Calculated properties

| compound | space group | system | method | defect formation enthalpy at mid-gap EF under the growth conditions most favourable to the defect [eV] |
|---|---|---|---|---|
| LuAcS3 | Pnma | Sr on Ac's site | the study of a defect (r²SCAN, against HSE06's band edges) | 0.42 |